Computed values

IrMn₂ (space group Pnma) by DFT (r2SCAN) => plasma frequency 2.94 eV, rms Fermi velocity 2.64 ×10⁵ m/s, resistivity times mean free path 16.8 ×10⁻¹⁶ Ω m², lowest plasma frequency 2.30 eV, highest plasma frequency 3.75 eV, resistivity times mean free path along best axis 11.2 ×10⁻¹⁶ Ω m²
Tl3PrPm2Te6 (space group C2/m) by r2SCAN+rVV10 => distance to the next valence band 0.90 eV
Tl₄I₃Br (space group P2/c) by r2SCAN+rVV10 => electrons per atom (filled shells, Tl 6s) 2.0, band centre from the valence band top (filled shells, Tl 6s) -4.21 eV, electrons per atom (filled shells, Tl 6p) 0.9, electrons per atom (filled shells, I 5p) 5.2, band centre from the valence band top (filled shells, I 5p) -1.73 eV, electrons per atom (filled shells, Br 4p) 5.4
GaMoSc (space group Imma) by DFT (r2SCAN) => electrons per atom (filled shells, Sc 3d) 1.7, band centre from the Fermi level (filled shells, Sc 3d) -1.69 eV, electrons per atom (filled shells, Mo 4d) 5.4, band centre from the Fermi level (filled shells, Mo 4d) -2.15 eV, electrons per atom (filled shells, Ga 4s) 1.1, band centre from the Fermi level (filled shells, Ga 4s) -7.15 eV